DFT results

Compound; Case; Method; Remark; Defect-induced W 4f core-level binding-energy shift without final-state effects, for an individual atom 2.0 Å from the defect centre [eV]; Defect-induced Hf 4f core-level binding-energy shift without final-state effects, for an individual atom 2.0 Å from the defect centre [eV]; Defect-induced Hf 4f core-level binding-energy shift without final-state effects, for an individual atom 2.2 Å from the defect centre [eV]; Defect-induced O 1s core-level binding-energy shift without final-state effects, for an individual atom 2.2 Å from the defect centre [eV]; Defect-induced W 4f core-level binding-energy shift without final-state effects, for an individual atom 2.3 Å from the defect centre [eV]; Defect-induced O 1s core-level binding-energy shift without final-state effects, for an individual atom 2.5 Å from the defect centre [eV]
monoclinic HfO2(010) between W(110) electrodes with 5.6 more O per nm²; "O vacancy (1.8 Å into the monoclinic HfO2(010) from the electrode's outer plane; nearest its centre are W at 2.0 Å, Hf at 2.0 Å and Hf at 2.2 Å) in a stack"; PBEsol on r2SCAN geometries; "atoms' shifts narrowly missed their lab check; one small model of the interface"; -0.21; -0.33; -0.02; -0.82; -0.22; -0.08